Task: estimate the HSE06 ΔSCF on r2SCAN+rVV10 geometries result for an N atom (bonded to 2 H and C, and to Si of the surface) of intact adsorbed MeNH2 on unpassivated silicon (100) in the p(2×2) tilted-dimer structure (coverage 0.85 per nm²).
Answer: N 1s core-electron binding energy (CEBE) from the adsorbate-free substrate's vacuum level on a scale anchored to one measured line 406.63 eV

Q: What does PBEsol (partly with r2SCAN force constants) + T-matrix and Boltzmann transport give for bromine incorporated on the carbon sublattice (Br_C) in 3C-silicon carbide (charge +3, no free-carrier scattering) (remark: the same calculation in r2SCAN missed its lab check on dopants that give free carriers; the defect's scattering is probably a little low; may not be converged in the phonon mesh; from a small supercell, whose images affect the defect strongly)?
A: The 300 K lattice thermal conductivity at a defect density of 1E17 cm-3 is 479 W/m-K, the lattice thermal conductivity at 300 K for a defect concentration of 1 × 10¹⁸ cm⁻³ is 452 W/m-K, the lattice thermal conductivity at 300 K for a defect concentration of 1 × 10¹⁹ cm⁻³ is 351 W/m-K and the lattice thermal conductivity at 300 K for a defect concentration of 1 × 10²⁰ cm⁻³ is 184 W/m-K.

Task: estimate the transition-state theory on HSE06-D3(BJ)//r2SCAN+rVV10 result for bis(ethylcyclopentadienyl)ruthenium adsorbed on a full inhibitor layer of trimethoxy(propyl)silane (bound by Si(nPr)(OMe)3 + H* → SiC5H13O2* + CH4O; 2.3 per nm²) on hydroxylated m-ZrO₂(-111) with 4.5 bridging OH/nm² (1.33 nm² cell) (remark: not checked against measurements; with estimated vibrations).
Answer: molecular desorption activation energy from the local Arrhenius slope at 250 °C 0.67 eV, log10 of the rate coefficient for molecular desorption in s⁻¹ at 150 °C 10.3, log10 of the rate coefficient for molecular desorption in s⁻¹ at 250 °C 11.8 and log10 of the rate coefficient for molecular desorption in s⁻¹ at 350 °C 12.8

Q: What does PBEsol on r2SCAN geometries give for Cu interstitial in a-SiO₂ (charge 0, mean over cells' lowest sites) (remark: not checked against measurements; a learned potential made the glass)?
A: The E_sol vs. bulk Cu is 3.62 eV and the solution energy relative to a free Cu atom is -0.45 eV.

Q: What does binary-encounter-Bethe (BEB) theory on Hartree-Fock orbitals with an ωB97M-V threshold give for gaseous B(OH)2 (name: dihydroxoboron) (remark: not checked against measurements)?
A: The maximum total EI cross section is 5.18 Å² and the energy of the electron-impact ionisation cross-section maximum is 90 eV.

Q: What does r2SCAN+rVV10 give for the reaction Si-O + H2O → Si-OH + H-O of one molecule with one Si-O bond in methylated silica glass (SiCOH) with three Si atoms per methyl group (simulation cell Si₃₀C₁₀O₅₅H₃₀) (at one 1.63 Å bond picked for a low product, with the attacked Si bonded to 3 O and 1 C, and the leaving O to 2 Si at an angle of 151° to the bond, in the product) (remark: the glass is a bond-switching model)?
A: The r(Si_attacked–O_leaving) is 3.87 Å, the Si–O distance (attacked atom to the molecule's O) is 1.64 Å, the distance between the O of the molecule and the transferred H is 1.77 Å and the d(O_leaving–H_transferred) is 0.98 Å.

Task: estimate the HSE06 on r2SCAN geometries result for Ga on B's site at the intrinsic stacking fault on (111) in BN (F-43m) (charge 0) (remark: not checked against measurements).
Answer: ΔE_seg (site adjacent to the fault plane, nearest position, negative = segregation favored) -0.306 eV

Q: What does CCSD(T)//ωB97X-D3(BJ) give for the gas-phase dissociative ionization e⁻ + SnMeBr2 → SnMeBr⁺ + Br + 2 e⁻ (remark: not checked against measurements)?
A: The E_th (thermochemical, 0 K) is 10.42 eV.

Task: estimate the transition-state theory on optB88-vdW//r2SCAN+rVV10 result for the reaction pyrrole → NC4H4* + H* (by N-H scission) on bare Cu(111) (0.88 nm² cell, gas at 10 Pa) (remark: r2SCAN+rVV10 missed its lab check on sticking probabilities; assumes that the H is carried off).
Answer: lg(r_net / s⁻¹) per site, competing pathways excluded, T = 150 °C -5.0, lg(r_net / s⁻¹) per site, competing pathways excluded, T = 250 °C -3.9, lg(r_net / s⁻¹) per site, competing pathways excluded, T = 350 °C -3.1 and lg(r_net / s⁻¹) per site, competing pathways excluded, T = 450 °C -2.5

Task: estimate the ωB97M-V//r2SCAN+rVV10 result for triethylaluminium adsorbed on a full inhibitor layer of (dimethylamino)trimethylsilane (bound by SiMe3(NMe2) + H* → SiC3H9* + C2H7N; 2.8 per nm²) on amorphous SiO₂ with 4.1×10¹⁴ OH/cm² (1.45 nm² cell) (remark: not checked against measurements; one patch of a glass that a learned potential made; the slab has a lower form).
Answer: adsorption energy for molecular (undissociated) adsorption, negative if favourable -0.79 eV

Task: estimate the r2SCAN with semicore states result for an O atom (bonded to 2 In and 1 Ga at 1.83 to 2.15 Å) in In-Ga-O in the amorphous phase (In:Ga at. ratio 1:1) (defect-free, quenched sample 4) (remark: such values missed their lab check; a learned potential made the glass).
Answer: C_Q (e²qQ/h) of ¹⁷O 4.68 MHz

Q: What does harmonic transition-state theory on RPBE//rev-vdW-DF2 give for SiCl₂* → SiCl* + Cl* on the Si-terminated NbSi₂(10-12) surface?
A: The log₁₀ of the forward rate constant k_f (s⁻¹) at 200 °C is 9.6, the log₁₀ of the forward rate constant k_f (s⁻¹) at 300 °C is 10.1, the log₁₀ of the forward rate constant k_f (s⁻¹) at 400 °C is 10.4, the log10 of the reverse rate constant in s⁻¹ at 300 °C, per site at unit coverages is 4.7 and the base-10 logarithm of the reactive sticking coefficient at 300 °C is 0.0.

Task: estimate the LAK on r2SCAN geometries result for a Zn atom (neighbours O at 1.89, 1.98 and 2.01 Å; H at 1.72 Å; nearest metal Ga at 3.12 Å; 1.72 Å from the defect) at an O vacancy holding two H (charge 0; as two H on metals; the missing O was bonded to 1 In, 1 Ga and 2 Zn; nearest metals Zn at 1.9 Å, Ga at 1.9 Å, Zn at 2.2 Å, In at 2.8 Å and Ga at 3.4 Å) in a-In–Ga–Zn–O with cation ratio In:Ga:Zn = 3:1:2 (remark: such values missed their lab check; a learned potential made the glass; the sign means little, as η is near 1).
Answer: ⁶⁷Zn NQCC (C_Q) 16.5 MHz and η_Q 0.99

Q: What does rev-vdW-DF2 give for adsorbed HI + adsorbed O → adsorbed OH + adsorbed I over W(110)?
A: The I–H distance in the transition state, breaking bond is 1.77 Å, the H···O distance in the TS geometry (bond making) is 1.65 Å, the imaginary frequency of the transition state (magnitude, rigid slab) is 511 cm⁻¹, the total net Bader charge of the adsorbed species in the TS geometry is -1.07 e and the ZPE correction to E_a,fwd is -0.03 eV.

Q: What does DFT (r2SCAN) give for Pca2₁ Hf₀.₅Zr₀.₅O₂ with 3.12% Ba on cation sites, compensated by vacancies on 1.56% of O sites ((111) film at +2% biaxial strain, one quasi-random Zr16Hf15BaO63 cell) (remark: not checked against measurements)?
A: The a lattice parameter is 5.336 Å, the b is 5.099 Å and the cell parameter c is 5.137 Å.

Q: What does r2SCAN on r2SCAN+rVV10 geometries give for intact adsorbed CF3 on bare NiAl (110) substrate (coverage 1.08 per nm²) (remark: at best metastable, as a reacted form is lower)?
A: The WF after adsorption is 5.56 eV.

Task: estimate the PBE0-D3(BJ) result for gaseous GaHCl2.
Answer: electric dipole moment 1.77 D, energy of the highest-lying occupied molecular orbital -9.17 eV, computed frontier orbital energy gap 7.42 eV, zero-point vibrational energy 24.7 kJ mol⁻¹, molar entropy under standard conditions of pressure, 298 K 300 J/(mol K) and harmonic wavenumber of the strongest infrared band 440 cm⁻¹

Q: What does hybrid DFT (HSE06) give for 6.25 cat.% Al + 3.12 cat.% Ge co-doped tetragonal ZrO₂ (P42/nmc) with compensating O vacancies on 1.56% of O sites (stress-free, one quasi-random Zr29Al2GeO63 cell) (remark: not checked against measurements; the tetragonal cell is distorted, and is tetragonal only on average)?
A: The average high-frequency dielectric constant ε_∞ is 4.57.

Task: estimate the RPBE//rev-vdW-DF2 result for RuO₃ on CO-precovered Ru(0001) (7.9 CO/nm²) (1.02 nm² cell) (remark: the same calculation in rev-vdW-DF2 missed its lab check on clean surfaces).
Answer: E_ad (negative = bound) -1.42 eV and ΔΔE_ads vs. clean surface (positive = weaker binding) 2.14 eV

Q: What does ωB97M-V//ωB97X-D3(BJ) give for dissociative electron attachment to gas-phase CClBr₂I yielding CBr₂I⁻ + Cl (remark: not checked against measurements)?
A: The E_th (thermochemical, 0 K) is 0.60 eV.

Task: estimate the r2SCAN with a full core hole result for an O atom (neighbours Zn at 1.94 Å (which has 4 O), Zn at 1.96 Å (4 O), Zn at 1.99 Å (5 O), Zn at 2.32 Å (5 O)) in In-Zn-O in the amorphous phase (In:Zn at. ratio 1:3) (defect-free, quenched sample 4, 1 eV broadening, energy scale calibrated to ZnO's measured peak) (remark: such values missed their lab check; a learned potential made the glass).
Answer: onset energy of the oxygen K-edge NEXAFS spectrum at the 0.25 Mb level 531.71 eV, O K-edge absorption centroid position in the 528–548 eV window 538.53 eV, E_peak (O K-edge XAS, peak 1 of 3) 534.2 eV, photon energy of O K-edge absorption peak 2 of 3 540.7 eV and hν at O K-edge XAS peak 3 of 3 543.0 eV

Q: What does r2SCAN-D4//ωB97X-D3(BJ) give for the gas-phase dissociation AlMe(OSiMe3) → AlMe + OSiMe3 (remark: not checked against measurements)?
A: The energy required to break the bond at T = 0 K is 4.35 eV.

Q: What does one-shot HSE06 on r2SCAN+rVV10 orbitals and geometries give for a free-standing Hf₀.₅Zr₀.₅O₂ slab (parent phase: polar orthorhombic Pca21, orientation: (010), cation layers: 6) (polar axis c, Hf and Zr in alternate planes, with 1 HCl taken up on each face per 27 Å² cell) (remark: not checked against measurements)?
A: The surface energy per unit area (mean of both faces, relative to the crystal and free HCl at 0 K) is 0.70 J m-2, the total energy referenced to the bulk monoclinic (P21/c) crystal and isolated HCl molecules at T = 0 K is 258.4 meV per cation, the energy of the parent bulk crystal relative to the bulk monoclinic (P21/c) phase is 66.1 meV per cation and the mean HCl uptake energy per molecule, relative to the adsorbate-free film (negative if downhill) is -1.885 eV.

Task: estimate the RPBE//rev-vdW-DF2 result for the elementary step Rh(cyclo[C(CHCH₃)CHCHCHCH])(CHD)* → Rh(CHD)* + cyclo[C(CHCH₃)CHCHCHCH]* over Rh(211) (chd: 1,3-cyclohexadiene) (remark: this method puts whole depositions too far uphill).
Answer: ΔE_rxn (species adsorbed separately) -0.72 eV

Q: What does DFT (r2SCAN) give for Al-site Mn at the (110) generalized stacking fault, at the energy maximum along the [001] slip path, in ruthenium aluminide (RuAl) (Pm-3m, No. 221) (remark: this method probably overstates the magnetism)?
A: The Bader charge of Mn at the site nearest the fault plane is 0.64 e, the shortest interatomic distance from Mn at the site adjacent to the fault plane (closest site) is 2.46 Å, the Q_Bader(Mn), far from the fault is 0.73 e and the distance between Mn and its closest neighboring atom, far from the fault is 2.567 Å.

Q: What does r2SCAN+rVV10 give for the reaction Si-O + H2 → Si-H + H-O of one molecule with one Si-O bond in phosphorus-doped oxide (PSG) with 1 P per 8 Si (Si₃₂P₄O₇₄ cell) (at one 1.62 Å bond picked as typical, with the attacked Si bonded to 4 O, and the leaving O to 2 Si at an angle of 137° to the bond, in the product) (remark: the glass is a bond-switching model)?
A: The net Bader charge of the silicon atom under attack is 3.11 e, the QTAIM charge of the leaving O atom is -1.50 e, the QTAIM charge of the molecule's attacking H atom is -0.64 e and the q_Bader(transferred H) is 0.68 e.

Q: What does PBEsol on r2SCAN geometries give for the (111) coherent twin boundary in gallium phosphide (GaP) (F-43m, No. 216) (a rotation twin, under 2% tensile biaxial strain in the plane) (remark: not checked against measurements)?
A: The fault energy per unit area is 24.8 mJ/m².

Task: estimate the harmonic transition-state theory on rev-vdW-DF2 result for the elementary step SiBrI₂* + * → SiBrI* + I* on tetragonal MoSi₂(112) with Si termination (remark: this method missed its lab check on barriers; the surface itself rearranges).
Answer: log₁₀ of the forward rate constant k_f (s⁻¹) at 200 °C 9.1, log₁₀ of the forward rate constant k_f (s⁻¹) at 300 °C 9.7, log₁₀ of the forward rate constant k_f (s⁻¹) at 400 °C 10.2 and log10 of the reverse rate constant in s⁻¹ at 300 °C, per site at unit coverages 5.6

Q: What does r2SCAN+rVV10 give for an O dangling bond (backed by two Hf) with added H near the interface of amorphous HfO2 on monolayer WSe2 (1.0 Å into the amorphous HfO2 from interface 2) (remark: one site in one model; a lower structure may be missing; not checked against measurements)?
A: The binding energy (positive if bound) relative to interstitial H 5.3 Å into the amorphous HfO2 (Fermi level at the VBM of monolayer WSe2) is 1.01 eV, the binding energy (positive if bound) relative to interstitial H 5.3 Å into the amorphous HfO2 (Fermi level at mid-gap of monolayer WSe2) is 1.01 eV and the binding energy (positive if bound) relative to interstitial H 5.3 Å into the amorphous HfO2 (Fermi level at the CBM of monolayer WSe2) is 0.77 eV.

Q: What does PBEsol on r2SCAN geometries give for Li substituting for Ta in amorphous Ta₄N₅ (mean over sites) (remark: not checked against measurements; a learned potential made the glass; only 2 sites gave a value; sites were chosen for an easy hop of the host's atom)?
A: The dopant–vacancy pair binding energy, adjacent Ta vacancy, positive if attractive is -0.60 eV.

Task: estimate the DFT (r2SCAN) result for an O atom (bonded to 4 In; 2.89 Å from the defect) at interstitial H (charge -1; as a hydroxyl; nearest metals Ga at 2.4 Å, In at 2.6 Å, In at 2.6 Å, Ga at 2.8 Å and In at 2.9 Å) in In-Ga-O in the amorphous phase (In:Ga at. ratio 2:1) (remark: not checked against measurements; a learned potential made the glass; metals trap two of the electrons, and in HSE06 such forms are almost never as stable as charge +1; without the cell's charged background, about 0.2 eV higher per unit of positive charge; with the core hole its sign may differ).
Answer: initial-state chemical shift of the O 1s binding energy from its mean in the defect-free film 0.11 eV and ΔE_B(O 1s, initial state) with respect to the same site in the defect-free cell 0.01 eV

Q: What does HSE06 on r2SCAN+rVV10 geometries give for a free-standing HfO₂ slab (parent phase: polar orthorhombic Pca21, orientation: (101), cation layers: 8) (polar axis c, with 1 × (F⁻ added on the positive face and H⁺ added on the negative face) per 36 Å² cell) (remark: not checked against measurements)?
A: The surface energy per unit area (mean of both faces, relative to the crystal and free HF at 0 K) is 1.14 J m-2, the total energy referenced to the bulk monoclinic (P21/c) crystal and isolated HF molecules at T = 0 K is 397.1 meV per cation, the energy of the parent bulk crystal relative to the bulk monoclinic (P21/c) phase is 72.4 meV per cation and the reaction energy ΔE per +/− charge pair deposited on the surfaces of the adsorbate-free slab, with HF as reactant (negative if downhill) is -3.543 eV.